{"compound": "LiSbSe2", "space_group": "Pmmn, No. 59", "method": "revTPSS", "theoretical electronic band gap [eV]": 0.28}